Calculated properties

initially bare InP(110), after adsorbing 6.1 HCl per nm² (1.47 nm² cell) was studied in r2SCAN+rVV10 (remark: a rebuilt layer, which a real surface needn't reach; from a provisional projection), where its mean ICOHP of the intact back bonds to In before the modification (lifted surface P bonded to 2 H of the added atoms) equals -5.07 eV and its mean ICOHP of the intact back bonds to In after the modification (lifted surface P bonded to 2 H of the added atoms) equals -4.07 eV.